Computed values

- Al (space group Fm-3m), Cu_Al–Ti_Al defect pair, 108-atom host supercell: RPBE on rescaled r2SCAN geometries (remark: not checked against measurements; takes r2SCAN's k-mesh correction, which is too large for this functional; may not be converged with the k-mesh; only an order of magnitude, with no vibrational entropy) log10 of the equilibrium pairing constant (the pairs' concentration over the product of the lone atoms', all per host atom, in dilute solution at 100 °C) 2.4, log10 of the equilibrium pairing constant (the pairs' concentration over the product of the lone atoms', all per host atom, in dilute solution at 400 °C) 2.0
- elementary step chain-C6* → CCCC* + C2* on Mo3Si(110) (Si termination), chain-C6: a chain of bare carbon atoms: harmonic transition-state theory on rev-vdW-DF2 (remark: this method missed its lab check on barriers) log10 of the forward rate constant in s⁻¹ (200 °C) 1.8, log10 of the forward rate constant in s⁻¹ (300 °C) 3.9, log10 of the forward rate constant in s⁻¹ (400 °C) 5.3, log10 of the backward rate constant in s⁻¹ (300 °C, per site at unit coverages) 3.8
- aqueous equilibrium [TaO(OH)4(H2O)]⁻ + C6H6O2 ⇌ [TaO(C6H4O2)(OH)2(H2O)]⁻ + 2 H2O, ligand, in any protonation state: catecholate: PBE0-D3(BJ)/SMD//B3LYP-D4 with no outer waters (remark: not checked against measurements, and ωB97M-V/SMD's mean absolute error on binding constants is 8.1 log units) log10 of the equilibrium constant at 25 °C 9.8
- wurtzite GaN with Zn on 12.5% of the cation sites and Si on 12.5% of the cation sites, stress-free, one quasi-random Ga36Zn6Si6N48 cell, uniform polarization reversal through the layered hexagonal structure: LDA (remark: the same calculation in r2SCAN+rVV10 missed its lab check; real films switch at far lower fields) intrinsic coercive field from the path's steepest slope (forward) 42.1 MV/cm, intrinsic coercive field from the path's steepest slope (backward) 42.4 MV/cm